DFT results

We ran HSE on B on C's site next to O on C's site in 4H-SiC (space group P63mc) (in its lowest form at each charge) (remark: not checked against measurements) and found that its change in formation energy at a hydrostatic volume change of -1.5% (charge +1, Fermi level at the valence band top) is 80 meV, its change in formation energy at a hydrostatic volume change of +1.5% (charge +1, Fermi level at the valence band top) is -83 meV, its change in formation energy at -2% biaxial strain in the (001) plane (charge +1, Fermi level at the valence band top) is 204 meV, its change in formation energy at +2% biaxial strain in the (001) plane (charge +1, Fermi level at the valence band top) is -96 meV, its change in formation energy at -1% strain under uniaxial stress along [100] in the most favourable orientation (charge +1, Fermi level at the valence band top) is 86 meV and its change in formation energy at +1% strain under uniaxial stress along [100] in the most favourable orientation (charge +1, Fermi level at the valence band top) is 2 meV.

When the O_i defect in monoclinic Ga2O3 (lowest-energy configuration for each charge state) is calculated with HSE (remark: the supercell may bias an open shell's anisotropy; not checked against measurements), the change in formation energy at a hydrostatic volume change of -1.5% (charge +1, Fermi level at the valence band top) is 162 meV, the change in formation energy at a hydrostatic volume change of +1.5% (charge +1, Fermi level at the valence band top) is -158 meV, the change in formation energy at -2% biaxial strain in the (001) plane (charge +1, Fermi level at the valence band top) is 309 meV, the change in formation energy at +2% biaxial strain in the (001) plane (charge +1, Fermi level at the valence band top) is -167 meV, the change in formation energy at -1% strain under uniaxial stress along [100] (charge +1, Fermi level at the valence band top) is 20 meV and the change in formation energy at +1% strain under uniaxial stress along [100] (charge +1, Fermi level at the valence band top) is -18 meV.

We ran HSE on the Rh_Ga defect in wurtzite GaN (space group P63mc, #186) (lowest-energy configuration for each charge state) (remark: not checked against measurements) and found that its change in formation energy at a hydrostatic volume change of -1.5% (charge -1, Fermi level at the valence band top) is 118 meV, its change in formation energy at a hydrostatic volume change of +1.5% (charge -1, Fermi level at the valence band top) is -116 meV, its change in formation energy at -2% biaxial strain in the (001) plane (charge -1, Fermi level at the valence band top) is 147 meV, its change in formation energy at +2% biaxial strain in the (001) plane (charge -1, Fermi level at the valence band top) is -321 meV, its change in formation energy at -1% strain under uniaxial stress along [100] in the most favourable orientation (charge -1, Fermi level at the valence band top) is -11 meV and its change in formation energy at +1% strain under uniaxial stress along [100] in the most favourable orientation (charge -1, Fermi level at the valence band top) is -67 meV.

When vanadium (V, which isn't a vacancy) on Ga's site in InGaZnO4 (space group P2/m) (with its cations ordered, in its lowest form at each charge) is calculated with HSE (remark: the supercell may bias an open shell's anisotropy; not checked against measurements), the change in formation energy at a hydrostatic volume change of -1.5% (charge 0) is 28 meV, the change in formation energy at a hydrostatic volume change of +1.5% (charge 0) is -26 meV, the change in formation energy at -2% biaxial strain in the (001) plane (charge 0) is 46 meV, the change in formation energy at +2% biaxial strain in the (001) plane (charge 0) is -18 meV, the change in formation energy at -1% strain under uniaxial stress along [100] (charge 0) is -2 meV and the change in formation energy at +1% strain under uniaxial stress along [100] (charge 0) is 2 meV.

When the Sn_Al defect in α-Al2O3 (lowest-energy configuration for each charge state) is calculated with HSE (remark: not checked against measurements), the change in formation energy at a hydrostatic volume change of -1.5% (charge -1, Fermi level at the valence band top) is 410 meV, the change in formation energy at a hydrostatic volume change of +1.5% (charge -1, Fermi level at the valence band top) is -405 meV, the change in formation energy at -2% biaxial strain in the (001) plane (charge -1, Fermi level at the valence band top) is 1089 meV, the change in formation energy at +2% biaxial strain in the (001) plane (charge -1, Fermi level at the valence band top) is -1241 meV, the change in formation energy at -1% strain under uniaxial stress along [100] (charge -1, Fermi level at the valence band top) is 182 meV and the change in formation energy at +1% strain under uniaxial stress along [100] (charge -1, Fermi level at the valence band top) is -226 meV.

When O_N-Mg_Al in wurtzite AlN (space group P63mc, #186) (lowest-energy configuration for each charge state) is calculated with HSE (remark: not checked against measurements), the change in formation energy at a hydrostatic volume change of -1.5% (charge 0) is 61 meV, the change in formation energy at a hydrostatic volume change of +1.5% (charge 0) is -62 meV, the change in formation energy at -2% biaxial strain in the (001) plane (charge 0) is 148 meV, the change in formation energy at +2% biaxial strain in the (001) plane (charge 0) is -179 meV, the change in formation energy at -1% strain under uniaxial stress along [100] in the most favourable orientation (charge 0) is 22 meV and the change in formation energy at +1% strain under uniaxial stress along [100] in the most favourable orientation (charge 0) is -34 meV.

When the V_Si defect in diamond cubic Si (lowest-energy configuration for each charge state) is calculated with HSE, the change in formation energy at a hydrostatic volume change of -1.5% (charge +2, Fermi level at the valence band top) is -48 meV, the change in formation energy at a hydrostatic volume change of +1.5% (charge +2, Fermi level at the valence band top) is 20 meV, the change in formation energy at -2% biaxial strain in the (001) plane in the most favourable orientation (charge +2, Fermi level at the valence band top) is 32 meV and the change in formation energy at +1% strain under uniaxial stress along [110] in the most favourable orientation (charge +2, Fermi level at the valence band top) is 78 meV.

We ran HSE on the V_La defect in A-La2O3 (lowest-energy configuration for each charge state) (remark: not checked against measurements) and found that its change in formation energy at a hydrostatic volume change of -1.5% (charge -3, Fermi level at the valence band top) is 111 meV, its change in formation energy at a hydrostatic volume change of +1.5% (charge -3, Fermi level at the valence band top) is -138 meV, its change in formation energy at -2% biaxial strain in the (001) plane (charge -3, Fermi level at the valence band top) is 97 meV, its change in formation energy at +2% biaxial strain in the (001) plane (charge -3, Fermi level at the valence band top) is -592 meV, its change in formation energy at -1% strain under uniaxial stress along [100] in the most favourable orientation (charge -3, Fermi level at the valence band top) is -88 meV and its change in formation energy at +1% strain under uniaxial stress along [100] in the most favourable orientation (charge -3, Fermi level at the valence band top) is -80 meV.

When a vacancy of Ge next to interstitial O in diamond-cubic Ge (space group Fd-3m) (in its lowest form at each charge) is calculated with HSE, the change in formation energy at a hydrostatic volume change of -1.5% (charge -2, Fermi level at the valence band top) is -64 meV, the change in formation energy at a hydrostatic volume change of +1.5% (charge -2, Fermi level at the valence band top) is 50 meV, the change in formation energy at -2% biaxial strain in the (001) plane in the most favourable orientation (charge -2, Fermi level at the valence band top) is -564 meV, the change in formation energy at +2% biaxial strain in the (001) plane in the most favourable orientation (charge -2, Fermi level at the valence band top) is -411 meV, the change in formation energy at -1% strain under uniaxial stress along [110] in the most favourable orientation (charge -2, Fermi level at the valence band top) is -292 meV and the change in formation energy at +1% strain under uniaxial stress along [110] in the most favourable orientation (charge -2, Fermi level at the valence band top) is -95 meV.

We ran GGA-PBEsol on the Ge_Ir defect in fcc Ir (space group Fm-3m, #225) (remark: this method missed its lab check) and found that its change in formation energy at a hydrostatic volume change of -1.5% is 9 meV, its change in formation energy at a hydrostatic volume change of +1.5% is -15 meV, its change in formation energy at -2% biaxial strain in the (111) plane is -33 meV, its change in formation energy at +2% biaxial strain in the (111) plane is -83 meV, its change in formation energy at -1% strain under uniaxial stress along [100] is -4 meV and its change in formation energy at +1% strain under uniaxial stress along [100] is -11 meV.

When the Ag_Ge defect in rutile GeO2 (lowest-energy configuration for each charge state) is calculated with HSE (remark: the supercell may bias an open shell's anisotropy; not checked against measurements), the change in formation energy at a hydrostatic volume change of -1.5% (charge -1, Fermi level at the valence band top) is 229 meV, the change in formation energy at a hydrostatic volume change of +1.5% (charge -1, Fermi level at the valence band top) is -220 meV, the change in formation energy at -2% biaxial strain in the (001) plane (charge -1, Fermi level at the valence band top) is 352 meV, the change in formation energy at +2% biaxial strain in the (001) plane (charge -1, Fermi level at the valence band top) is -251 meV, the change in formation energy at -1% strain under uniaxial stress along [100] (charge -1, Fermi level at the valence band top) is 45 meV and the change in formation energy at +1% strain under uniaxial stress along [100] (charge -1, Fermi level at the valence band top) is -38 meV.

We ran HSE on the Hg_C defect in cubic C (space group Fd-3m, #227) (lowest-energy configuration for each charge state) and found that its change in formation energy at a hydrostatic volume change of -1.5% (charge +1, Fermi level at the valence band top) is 720 meV, its change in formation energy at a hydrostatic volume change of +1.5% (charge +1, Fermi level at the valence band top) is -702 meV, its change in formation energy at -2% biaxial strain in the (001) plane in the most favourable orientation (charge +1, Fermi level at the valence band top) is 1837 meV, its change in formation energy at +2% biaxial strain in the (001) plane in the most favourable orientation (charge +1, Fermi level at the valence band top) is -1392 meV, its change in formation energy at -1% strain under uniaxial stress along [110] in the most favourable orientation (charge +1, Fermi level at the valence band top) is 465 meV and its change in formation energy at +1% strain under uniaxial stress along [110] in the most favourable orientation (charge +1, Fermi level at the valence band top) is -350 meV.

We ran HSE on V_O-F_O in polar orthorhombic HfO2 (space group Pca21, #29) (lowest-energy configuration for each charge state) (remark: not checked against measurements) and found that its change in formation energy at a hydrostatic volume change of -1.5% (charge -1, Fermi level at the valence band top) is 22 meV, its change in formation energy at a hydrostatic volume change of +1.5% (charge -1, Fermi level at the valence band top) is -24 meV, its change in formation energy at -2% biaxial strain in the (001) plane (charge -1, Fermi level at the valence band top) is -66 meV, its change in formation energy at +2% biaxial strain in the (001) plane (charge -1, Fermi level at the valence band top) is -26 meV, its change in formation energy at -1% strain under uniaxial stress along [100] (charge -1, Fermi level at the valence band top) is -28 meV and its change in formation energy at +1% strain under uniaxial stress along [100] (charge -1, Fermi level at the valence band top) is 20 meV.

When the Sn_Si defect in alpha-quartz SiO2 (lowest-energy configuration for each charge state) is calculated with HSE (remark: not checked against measurements), the change in formation energy at a hydrostatic volume change of -1.5% (charge 0) is 40 meV, the change in formation energy at a hydrostatic volume change of +1.5% (charge 0) is -36 meV, the change in formation energy at -2% biaxial strain in the (001) plane (charge 0) is 98 meV, the change in formation energy at +2% biaxial strain in the (001) plane (charge 0) is -85 meV, the change in formation energy at -1% strain under uniaxial stress along [100] in the most favourable orientation (charge 0) is -9 meV and the change in formation energy at +1% strain under uniaxial stress along [100] in the most favourable orientation (charge 0) is -39 meV.

We ran HSE on O_i-O_i in beta-Si3N4 (lowest-energy configuration for each charge state) (remark: the supercell may bias an open shell's anisotropy; not checked against measurements) and found that its change in formation energy at a hydrostatic volume change of -1.5% (charge -1, Fermi level at the valence band top) is 277 meV, its change in formation energy at a hydrostatic volume change of +1.5% (charge -1, Fermi level at the valence band top) is -280 meV, its change in formation energy at -2% biaxial strain in the (001) plane (charge -1, Fermi level at the valence band top) is 603 meV, its change in formation energy at +2% biaxial strain in the (001) plane (charge -1, Fermi level at the valence band top) is -640 meV, its change in formation energy at -1% strain under uniaxial stress along [100] in the most favourable orientation (charge -1, Fermi level at the valence band top) is 35 meV and its change in formation energy at +1% strain under uniaxial stress along [100] in the most favourable orientation (charge -1, Fermi level at the valence band top) is -153 meV.

We ran HSE on a vacancy of O in HfSiO4 (space group I41/amd) (in its lowest form at each charge) (remark: not checked against measurements) and found that its change in formation energy at a hydrostatic volume change of -1.5% (charge 0) is -79 meV, its change in formation energy at a hydrostatic volume change of +1.5% (charge 0) is 66 meV, its change in formation energy at -2% biaxial strain in the (001) plane (charge 0) is -143 meV, its change in formation energy at +2% biaxial strain in the (001) plane (charge 0) is 52 meV, its change in formation energy at -1% strain under uniaxial stress along [100] in the most favourable orientation (charge 0) is -35 meV and its change in formation energy at +1% strain under uniaxial stress along [100] in the most favourable orientation (charge 0) is 15 meV.